{"compound": "HfZr2S6", "space_group": "P-3m1", "method": "MACE-MPA-0 (machine-learned potential)", "elastic stiffness constant C44 [GPa]": 28.62}
{"compound": "PbGeSi4N8", "space_group": "F-43m", "method": "GGA-PBEsol", "elastic stiffness constant C44 [GPa]": 227.7, "Poisson's ratio (Voigt–Reuss–Hill average)": 0.235, "polycrystalline longitudinal sound velocity [km s⁻¹]": 8.582, "v_t (polycrystal) [km s⁻¹]": 5.052, "Debye temperature from elastic wave velocities [K]": 784.9}
{"compound": "TiTaC", "space_group": "#156", "method": "PET-OMat-S (machine-learned potential)", "elastic stiffness constant C44 [GPa]": 53.60, "Poisson's ratio (Voigt–Reuss–Hill average)": 0.302, "polycrystalline longitudinal sound velocity [km s⁻¹]": 5.461, "v_t (polycrystal) [km s⁻¹]": 2.909, "Debye temperature from elastic wave velocities [K]": 405.9}
{"compound": "ZrHf4N5", "space_group": "#166", "method": "MACE-MPA-0 (machine-learned potential)", "elastic stiffness constant C44 [GPa]": 147.8, "Poisson's ratio (Voigt–Reuss–Hill average)": 0.296, "polycrystalline longitudinal sound velocity [km s⁻¹]": 5.989, "v_t (polycrystal) [km s⁻¹]": 3.226, "Debye temperature from elastic wave velocities [K]": 471.3}